Simulation summary

- O vacancy with 2 added H atoms near the amorphous SiO₂/amorphous InGaZnO₄ interface, 3.1 Å into the amorphous InGaZnO4 from interface 2: HSE06 (remark: one site in one model; a lower structure may be missing; the passivant doesn't stay bonded at the defect; an unsure charge correction; not checked against measurements) ΔE of the passivation reaction with H₂ molecules as reference, E_F = midgap of a-InGaZnO₄ (ΔE < 0 exothermic) -3.16 eV
- H-decorated V_O near the interface of amorphous Al₂O₃ on ZnO(112̄0), 0.5 Å into the ZnO from interface 1: HSE06 (remark: one site in one model; the passivant doesn't stay bonded at the defect; its depth differs with its charge; not checked against measurements) final-minus-initial energy of the passivation reaction, exchanging atoms with molecular H₂, at E_F = E_v + E_g/2 of ZnO -1.62 eV